DFT results

Formula	Symmetry	System	Theory	Remark	Result
ordered Hf₀.₅Zr₀.₅O₂	Pc	Ta_Hf center, polar orthorhombic phase, Hf and Zr in alternate (001) planes, charge -1, spin 1, about C1 symmetry, nucleus: Zr with 7 O at 2.05 to 2.33 Å, 3.36 Å from the atom with the most spin	r2SCAN on HSE06 geometries	not checked against measurements	quadrupole interaction constant eQV_zz/h for zirconium-91 18.6 MHz
monoclinic ZrO₂	-	Ge_Zr-Sr_Zr complex, charge -1, spin 1/2, about C1 symmetry, nucleus: Zr with 7 O at 2.00 to 2.36 Å, 2.15 Å from the atom with the most spin	r2SCAN on HSE06 geometries	this charge is never the stable one	quadrupole interaction constant eQV_zz/h for zirconium-91 -42.9 MHz; N↑ − N↓ in the atom's Voronoi cell -0.015 electrons
ZrSiO4	I41/amd	P on Si's site next to a vacancy of O, charge 0, spin 1/2, about Cs symmetry, nucleus: Zr with 7 O at 2.15 to 2.29 Å, with the most spin	DFT-HSE06	not checked against measurements	quadrupole interaction constant eQV_zz/h for zirconium-91 14.8 MHz; η 0.81